DFT results

inner-sphere complexation of [VCl(H2O)5]²⁺ with Cl⁻ in water to give [VCl2(H2O)4]⁺ and H2O by PBE0-D3(BJ)/SMD//B3LYP-D4 with 12 explicit outer waters (remark: the same calculation in ωB97M-V/SMD missed its lab check; the method's mean absolute error on like measurements is 2.2 log units) => log10 of the binding constant at 25 °C -2.2
amorphous SiO2 surface with 4.1 OH groups per nm², band of the Hf-Cl stretch of Cl bonded to Hf (one mode per cell) at the reacting site before the step O-H* + (O)2HfCl2* → (O)3HfCl* + HCl (earlier: HfCl4 binds at O-H and loses Cl as HCl, then the grafted group loses Cl as HCl to another O-H), lateral cell size 1.5 nm² by PBEsol (remark: such values missed their lab check in r2SCAN+rVV10; one small patch, and a learned potential made the glass; less sure, as it couples to atoms that were held) => harmonic wavenumber 393 cm-1
gas-phase reaction RuI3 → RuI2 + I by a collision-limit estimate on ωB97M(2)//PBE0-D3(BJ) with Lindemann falloff (remark: not checked against measurements; spin-orbit coupling is treated only roughly) => log10 of an upper bound on the rate constant in s⁻¹ (300 °C, in 100 Pa of N2) -3.3
amorphous Al2O3 with 7.2 F per nm², surface O atom (bonded to 3 Al, and to Ga of the adsorbate; 2.0 Å below the adsorbate-free surface's top heavy atom) beside intact adsorbed GaMe3, coverage 0.90 per nm² by r²SCAN+rVV10 (remark: one small patch, and a learned potential made the glass; the surface is metastable, as it has a lower form; at best metastable, as a reacted form is lower; a bond of the surface opens) => shortest bond length O-Al 1.81 Å, longest bond length O-Al 1.92 Å, bond length O-Ga (to the adsorbate) 2.16 Å
substitutional Cu impurity at a lattice site 0.7 Å beneath the (111) surface of Mo by rev-vdW-DF2 (remark: this method missed its lab check on pure metals; reference state: run without spin, though it may be magnetic) => segregation energy (from the like site 5.2 Å deep, negative if this site is favored) -1.02 eV
MoSi2 (I4/mmm, No. 139), substitutional O (O_Mo) in the off-centre configuration by RPBE (remark: not checked against measurements) => formation energy relative to that of O's most stable site (extreme Mo-rich limit, where a native defect costs no energy) 3.55 eV, formation energy relative to that of O's most stable site (extreme Si-rich limit, where a native defect costs no energy) 0.00 eV, formation energy relative to that of O's most stable site (chemical potentials midway between their two extremes) 0.00 eV
Si(111), with one H on each top Si atom, etch step (*Si)SiHF2 → *SiH + SiF2(g) (SiF2 leaving), 1.15 nm² cell by rev-vdW-DF2//r²SCAN+rVV10 (remark: r2SCAN+rVV10 missed its lab check on desorption) => reaction energy (to the separated products) 1.52 eV, desorption energy of the gaseous product 0.23 eV
B in place of Al at the 180° domain wall on (21-30) in wurtzite AlN, an IDB* with a kink every 2½ cells, whose step moves those kinks, charge 0, one defect per 82 Å² of wall by r²SCAN+rVV10 (remark: not checked against measurements) => binding energy to the wall (positive if they attract) 0.217 eV, size of its energy difference between the two domains 0.000 eV
the reaction Hf(N(CH3)2)3N* → Hf(N(CH3)2)3* + N* on Hf/N-terminated HfN(100) by RPBE//rev-vdW-DF2 (remark: this method puts whole depositions too far uphill; the program warned about an electronic state) => reaction energy (each species adsorbed separately) 2.70 eV
amorphous oxide with a metal composition of In:Ga:Zn = 1:3:2, defect-free by r2SCAN (remark: such values missed their lab check; a learned potential made the glass) => mean size of the quadrupole coupling C_Q of ¹⁷O (mean over 6 quenched samples) 4.21 MHz, mean size of the quadrupole coupling C_Q of ¹⁷O (lowest of 6 quenched samples) 3.90 MHz, mean size of the quadrupole coupling C_Q of ¹⁷O (highest of 6 quenched samples) 4.43 MHz, scatter (1σ) of the mean size of the quadrupole coupling C_Q of ¹⁷O (over 6 quenched samples) 0.18 MHz, mean size of the quadrupole coupling C_Q of ⁶⁷Zn (mean over 6 quenched samples) 21.9 MHz, mean size of the quadrupole coupling C_Q of ⁶⁷Zn (lowest of 6 quenched samples) 20.0 MHz
dissociation step *Ti(CH3)(NH)Cl3 → *Ti(CH3)Cl3 + *NH on the (100) facet of TiN terminated by both N and Ti by harmonic transition-state theory on RPBE//rev-vdW-DF2 (remark: the barrier may be too low, as DFT didn't follow the whole path) => log10 of the forward rate constant in s⁻¹ (200 °C) -9.7, log10 of the forward rate constant in s⁻¹ (300 °C) -5.9, log10 of the forward rate constant in s⁻¹ (400 °C) -3.3, log10 of the backward rate constant in s⁻¹ (300 °C, per site at unit coverages) -0.8
Al/Rh-terminated RhAl(110) with one outermost Al atom replaced by S, S displaced from the lattice site after relaxation by rev-vdW-DF2 (remark: this method missed its lab check on pure metals) => substitution energy (S taken from gaseous H2S minus H2, Al returned to solid Al) 0.97 eV, segregation energy (from the like site 4.3 Å deep, negative if this site is favored) -2.68 eV